LAK + Boltzmann transport with a constant mean free path gives EuGe2-type strontium digermanide (r2SCAN structure) (remark: the same calculation in r2SCAN missed its lab check; the mean Hall coefficient's sign depends on the scattering that is assumed; so anisotropic that a polycrystal's value can lie far from the mean) an ordinary weak-field Hall coefficient at 295 K (negative if electron-like) (field along a) of -8.16 ×10⁻¹⁰ m³/C, an ordinary weak-field Hall coefficient at 295 K (negative if electron-like) (field along c) of -42.3 ×10⁻¹⁰ m³/C and an ordinary weak-field Hall coefficient at 295 K (negative if electron-like) (averaged over directions) of -19.5 ×10⁻¹⁰ m³/C.
r2SCAN+rVV10 predicts that the GaN(10-10) surface carrying 18.3 adsorbed fluorine atoms per nm², with no adsorbates beforehand (0.99 nm² cell) (remark: a rebuilt layer, which a real surface needn't reach) has a mean Bader charge (added F bonded to 2 Ga) of -0.76 e and a mean F-Ga bond length (added F bonded to 2 Ga) of 1.933 Å.